DFT results

Pt2InF8 (space group No. 12), biaxially strained by +1% in the (010) plane / r2SCAN meta-GGA / cell length a 8.528 Å / b lattice parameter 6.934 Å / c lattice constant 5.845 Å / volumetric mass density 6.411 g/cm3 / average nearest-neighbor distance ⟨d_NN⟩ 1.982 Å / shortest Pt–neighbor distance in the first coordination shell 1.933 Å
Rb2AuCl (space group No. 123) / BEEF-vdW / elastic tensor component C13 5.65 GPa / elastic tensor component C33 31.09 GPa / elastic tensor component C44 5.53 GPa / Poisson's ratio (Voigt–Reuss–Hill average) 0.262 / longitudinal sound velocity v_l (polycrystalline) 2.259 km/s / v_t (polycrystal) 1.282 km/s
CaCdZn2S4 (space group No. 38), uniaxial strain ε = +1.5% along [100] / r2SCAN meta-GGA / cell length a 4.063 Å / b lattice parameter 7.980 Å / c lattice constant 11.67 Å / volumetric mass density 3.611 g/cm3 / average nearest-neighbor distance ⟨d_NN⟩ 2.420 Å / shortest Zn–neighbor distance in the first coordination shell 2.333 Å
CsZnTlF4 (space group No. 107) / PET-MAD-S 1.6 (machine-learned potential) / heat of formation -2.6 eV per atom
Au2CdSiSe2Te2 (space group No. 5) / HSE06 hybrid DFT / calculated E_g 1.3 eV
Ca2VO3 (space group C2/m) / DFT (PBEsol) / calculated E_g 0.6 eV
KRhSe2 (space group No. 164) / HSEsol / calculated E_g 1.8 eV
magnesium indium selenide (space group No. 82) / r2SCAN meta-GGA (remark: without LO-TO splitting) / maximum zone-center phonon frequency (no LO-TO splitting) 287 cm-1